Computed values

compound; system; theory; remark; highest stable charge [e]; lowest stable charge [e]
Ge; substitutional Al dopant; r2SCAN with HSE06 band edges; this method missed its lab check; 0.00; -1